Simulation summary

[SOGGA] triclinic As5P3 [P1], P1 ordered phase, 58% dissimilar pairs (remark: doubtful: it includes the strain energy of another functional's geometry): energy relative to the P1 order with 75% unlike pairs = -10.60 meV/atom